Simulation summary

crystal & space group & system & functional & remark & result \\
\hline
m-HfO₂ & - & S-for-O substitution neighboring a Hf monovacancy, charge -1, spin 1/2, on the O site with 3 Hf at a mean 2.08 Å, about C1 symmetry, nucleus: Hf with 6 O at 1.96 to 2.24 Å and 1 S at 2.77 Å, 2.77 Å from the atom with the most spin & HSE06 hybrid DFT & this charge is never the stable one & atomic spin population (Voronoi partitioning) 0.000 electrons; d contribution to the site's PAW-sphere spin magnetisation -0.005 electrons \\
4H-SiC & P6₃mc, No. 186 & Ca-for-Si substitution, 4H polytype, charge -1, spin 1/2, on the quasi-cubic site of Si, about Cs symmetry, nucleus: Si with 4 C at 1.85 to 1.89 Å, 4.44 Å from the atom with the most spin, mean of 2 alike & PBEsol on HSE06 geometries & - & atomic spin population (Voronoi partitioning) 0.010 electrons \\